DFT results

Crystal  Space group  System  Theory  Result
rhombohedral ordered Ba0.5Sr0.5F2  R-3m  (11-20) face, 4.3 Å thick layer  DFT (PBE)  mean distance to the closest neighbouring atom 2.455 Å; film thickness measured between the outermost atomic centers 2.325 Å; smallest interatomic separation 2.412 Å
orthorhombic Sc2Se3 (scandium(III) selenide)  Pnma  (0 1 0) face, 7.6 Å thick layer  DFT (PBE)  mean distance to the closest neighbouring atom 2.637 Å; film thickness measured between the outermost atomic centers 7.027 Å; smallest interatomic separation 2.603 Å
V3S4  P63/m  (0001) surface, 4.8 Å film  r2SCAN meta-GGA  mean distance to the closest neighbouring atom 2.260 Å; film thickness measured between the outermost atomic centers 3.978 Å; smallest interatomic separation 2.174 Å
hexagonal BN (boron nitride)  P-6m2  sheet, 4L  rev-vdW-DF2  mean distance to the closest neighbouring atom 1.449 Å; geometric thickness (center to center of the outermost atoms) 9.795 Å; average layer spacing d_avg 3.265 Å
GeSiN2O  P21  (100) surface, 19.2 Å film  DFT (PBEsol)  mean distance to the closest neighbouring atom 1.700 Å; film thickness measured between the outermost atomic centers 17.76 Å; smallest interatomic separation 1.618 Å
hexagonal cadmium selenide  -  (10-10) face, 7.5 Å thick layer  DFT (PBEsol)  mean distance to the closest neighbouring atom 2.564 Å; film thickness measured between the outermost atomic centers 5.518 Å; smallest interatomic separation 2.523 Å
orthorhombic dinickel silicide  -  (1 0 0) face, 4.9 Å thick layer  DFT (PBEsol)  mean distance to the closest neighbouring atom 2.284 Å; film thickness measured between the outermost atomic centers 4.019 Å; smallest interatomic separation 2.235 Å
orthorhombic As2Ba2Pb  Cmc2_1  (1 0 0) face, 6.7 Å thick layer  DFT (PBEsol)  mean distance to the closest neighbouring atom 2.931 Å; film thickness measured between the outermost atomic centers 5.730 Å; smallest interatomic separation 2.711 Å